First-principles data

compound & space group & case & theory & result \\
\hline
ordered Rb$_{1.5}$Na$_{0.5}$WO$_{4}$ & P$\bar{3}$m1 & Ta$_{W}$ defect, 1 in 6 & EV93 & net spin magnetisation per cell 1 μB; highest spin moment of any atom 0.323 μB \\
pyrite-type IrO$_{2}$ & - & - & BEEF-vdW & density of states within about 0.4 eV of the Fermi energy 0.631 states/eV per atom \\
CsBeCl$_{3}$ & C2/m & Br$_{Cl}$ defect (3-fold site), 1 in 18 & PET-OMat-S (machine-learned potential) & ΔE$_{sub}$ 0.66 eV \\
Ta3Al2 & P4/mbm & (101) surface, 10.8 Å film & DFT-HSE06 & density of states within about 0.2 eV of the Fermi energy 0.346 states/eV per atom \\